Computed values

S on the F site in Cs2NaAlF6 (Fm-3m) (substitution level 1/24) was studied in r²SCAN, where its avg. dopant–NN distance equals 2.374 Å and its relative change in volume per atom equals 4.959 %.
Si on the O site in rhombohedral ScCuO2 (substitution level 1/14) was studied in r²SCAN, where its avg. dopant–NN distance equals 2.142 Å and its relative change in volume per atom equals 1.541 %.
Within HSE, O on the F site in RbScHgF6 (P312) (x_O = 5.56%) (remark: doubtful: the result may have an error that comes from the set-up or the analysis) is found to have an avg. dopant–NN distance of 2.095 Å.
Within GGA-PBEsol, Cl on the F site in LaCrF6 (Fm-3m) (substitution level 1/24) is found to have an avg. dopant–NN distance of 2.296 Å and a relative change in volume per atom of -6.422 %.
H substituting for O (2-fold site) in Sr3V2O8 (R-3m) (1 in 16) was studied in r²SCAN (remark: doubtful: the cell's symmetry or starting geometry may have kept it from a lower structure), where its avg. dopant–NN distance equals 1.717 Å.
Se on the F site (site 3 of 5) in SrTaF7 (P2_1/m) (substitution level 1/28) was studied in r²SCAN, where its avg. dopant–NN distance equals 2.578 Å and its relative change in volume per atom equals 5.014 %.
P on the O site in Cs3MoO3F3 (R3) (substitution level 1/9) was studied in HSE, where its avg. dopant–NN distance equals 2.355 Å and its relative change in volume per atom equals 4.600 %.
Within r²SCAN, Fe on the Cr site in HfCrN (P4/nmm) (substitution level 1/8) (remark: doubtful) is found to have an avg. dopant–NN distance of 2.111 Å.
Within GGA-PBEsol, F on the O site in Rb7Au5O2 (Immm) (substitution level 1/4) is found to have an avg. dopant–NN distance of 2.092 Å.
Within GGA-PBEsol, Cl substituting for F (site 2 of 5) in Ag3HfF7 (Cm) (7.14% Cl) is found to have an avg. dopant–NN distance of 2.402 Å and a relative change in volume per atom of 6.452 %.
Within HSE, Au on the vanadium site in MgVO3 (Cmcm) (x_Au = 25%) is found to have an avg. dopant–NN distance of 1.962 Å and a relative change in volume per atom of 1.109 %.
Within r²SCAN, P on the O site (4-fold site) in BaO2F (R3m) (substitution level 1/16) is found to have an avg. dopant–NN distance of 1.492 Å and a relative change in volume per atom of 6.094 %.